HSE predicts that IrRuSrSi₂ [I-4m2] (remark: doubtful: it includes the strain energy of another functional's geometry) has a formation enthalpy of -0.91 eV atom⁻¹.
r²SCAN gives stannite GaZn₂CuSe₄ [I-42m] a formation enthalpy of -0.71 eV atom⁻¹.